[RPBE] fcc Cu Σ19(331)[1-10] STGB containing a solute Ag atom, one solute atom per 1.11 nm² (remark: the same calculation in r2SCAN missed its lab check): solute segregation energy to the lowest-energy site from a substitutional site in bulk Cu (negative if bound) = -0.27 eV